Ni2B (P63/mmc, No. 194) was studied in SCAN, where its density of electronic states g(E) within roughly 0.2 eV on either side of the Fermi level equals 0.605 states/eV per atom.

monoclinic WO3 (P21/c) (+4.5% shear strain between [010] and [001]) was studied in HSE06, where its hole effective mass mh* harmonically averaged over directions equals 1.751 m_e, its strain energy Es equals 5.692 meV/atom and its shear stress τ equals 2.819 GPa.

NbW3Se6Te2 (P3m1, No. 156) was studied in OFR2 (remark: doubtful: it includes the strain energy of another functional's geometry), where its ΔHf equals -0.54 eV per atom.

Within r2SCAN+D3(BJ), Cs2TlCl5 (I4mm, No. 107) is found to have a lowest photon energy hν with α ≥ 10 μm⁻¹ of 3.411 eV, a 589 nm reflectivity of 7.879 %, an index of refraction at 589 nm of 1.780, a 589 nm extinction coefficient of 0.000, an index of refraction at 193 nm of 1.744 and a 193 nm extinction coefficient of 0.035.

ZrTiN2 (C2/m, No. 12) (-4.5% [100] uniaxial strain, lateral dimensions fixed) was studied in r²SCAN, where its density of electronic states g(E) within roughly 0.2 eV on either side of the Fermi level equals 0.362 states/eV per atom, its strain energy Es equals 34.27 meV/atom and its stress along the uniaxial loading direction (positive for tension) equals -22.64 GPa.

FeIr3Ga2 (P4/mmm, No. 123) ((110) in-plane biaxial strain of -1%) was studied in PBEsol, where its strain along the (110) plane normal equals 0.948 %.

Sr2GeO2Te2 (C2/m, No. 12) (at 6 GPa) was studied in HSE06, where its calculated direct band gap equals 1.592 eV.

Within r²SCAN, sigma-phase Ta2Al (uniaxial [100] strain of +1%) is found to have a cell volume per atom of 17.1 Å^3/atom.

Within LDA+SOC, In4Pd2GaAl (P-6m2, No. 187) is found to have a density of electronic states g(E) within roughly 0.2 eV on either side of the Fermi level of 0.402 states/eV per atom.

SrNbSe3 (Pm-3m, No. 221) was studied in HSE06 (remark: without LO-TO splitting), where its highest Γ-point phonon frequency equals 253 cm⁻¹.

Within LDA, MgZn7S4Se4 (P3m1) (remark: doubtful: it includes the strain energy of another functional's geometry) is found to have a ΔHf of -0.76 eV per atom.

Within HSE06, W2GaC (R3m) is found to have a frequency of the lowest Γ-point optical mode (negative values denote imaginary frequencies) of 109.5 cm⁻¹.

CaBeSe2 (I-42d, No. 122) was studied in BEEF-vdW, where its ΔHf equals -1.25 eV per atom.

Ti3MoAl2 (Cmmm) (-3% biaxial strain in the (100) plane) was studied in PBEsol, where its density of electronic states g(E) within roughly 0.4 eV on either side of the Fermi level equals 0.628 states/eV per atom, its strain energy Es equals 28.91 meV/atom and its mean in-plane normal stress in the tension-positive convention equals -10.04 GPa.

Y3CuSnSe7 (P63, No. 173) was studied in PBEsol, where its ΔHf equals -1.30 eV per atom.

Ba2CuAs2 (Cmc21, No. 36) was studied in PET-OMat-S (machine-learned potential), where its frequency of the lowest Γ-point optical mode (negative values denote imaginary frequencies) equals 35.83 cm⁻¹.

blue gold (AuIn2) (uniaxial [111] strain of -1.5%) was studied in r²SCAN, where its density of electronic states g(E) within roughly 0.2 eV on either side of the Fermi level equals 0.331 states/eV per atom, its mean Fermi speed equals 11.97 10⁵ m/s, its strain energy Es equals 0.431 meV/atom and its stress along the uniaxial loading direction (positive for tension) equals -0.774 GPa.

Within HSE06, CdHg4Se3STe (C2221, No. 20) is found to have a cell volume per atom of 29.7 Å^3/atom.

Within HSE06, Co2AgCu (P4mm) is found to have a density of electronic states g(E) within roughly 0.2 eV on either side of the Fermi level of 0.267 states/eV per atom, a degree of spin polarisation around EF of -22.41 % and a largest single-site spin moment (m_max) of 2.161 μ_B.

Within rVV10, C10H8N2O2 (P21/c) is found to have an average distance from the O site to its 2 nearest neighbors of 1.390 Å.

Within LDA+SOC, Pd7Ag (Fm-3m, No. 225) is found to have a Poisson's ratio νH in the Hill approximation of 0.371, a longitudinal sound speed in the polycrystalline material of 4.895 km/s, a shear sound speed (polycrystalline) of 2.216 km/s and a θD^el of 306.1 K.

Within PBEsol, IrCu11 (P-62m, No. 189) ((11-20) in-plane biaxial strain of -1.5%) is found to have a density of electronic states g(E) within roughly 0.4 eV on either side of the Fermi level of 0.423 states/eV per atom, a strain energy Es of 4.321 meV/atom and a mean in-plane normal stress in the tension-positive convention of -3.976 GPa.

Within r²SCAN, Sc2Ag (I4/mmm, No. 139) (in the unit cell of Sc2Zn) is found to have a mean distance to the closest neighbouring atom of 2.916 Å and an average distance from the Ag site to its 8 nearest neighbors of 2.916 Å.

Pd3Cu2In2 (R-3m, No. 166) (+1% biaxial (0001) strain at constant perpendicular cell length) was studied in PBEsol, where its density of electronic states g(E) within roughly 0.2 eV on either side of the Fermi level equals 0.365 states/eV per atom, its strain energy Es equals 3.105 meV/atom and its mean in-plane normal stress in the tension-positive convention equals 3.120 GPa.

Nb5Ga2C3 (R-3m, No. 166) was studied in PBEsol, where its ΔHf equals -0.64 eV per atom.

MgNb2Pt4Zn (R-3m, No. 166) was studied in PET-OMat-S (machine-learned potential), where its cell volume per atom equals 16.5 Å^3/atom.

RuCu2Al4 (Cmmm, No. 65) was studied in HSE06, where its cell volume per atom equals 14.4 Å^3/atom.

Ba4CoAu (C2/m, No. 12) was studied in MACE-MPA-0 (machine-learned potential) (remark: without LO-TO splitting), where its highest Γ-point phonon frequency equals 99 cm⁻¹.

triclinic CaGe2O5 (at 3 GPa) was studied in PBEsol, where its calculated bandgap energy equals 2.73 eV.

Within PBEsol, TlMgBiI6 (P312) is found to have a conduction-band effective mass of 0.56 m_e.

Within HSE06, Sr2UZnO6 (Fm-3m, No. 225) is found to have a calculated direct band gap of 3.707 eV.

Co4RhNiAl6 (Imm2, No. 44) (uniaxial [001] strain of +1%) was studied in HSE12s, where its calculated bandgap energy equals 0.00 eV.